Computed values

r2SCAN+rVV10 gives interstitial Ta in rock-salt PbSe [Fm-3m] a QTAIM charge of the Ta atom with the defect in the +5 charge state of 1.77 e and a QTAIM charge of the Ta atom with the defect in the +4 charge state of 1.65 e.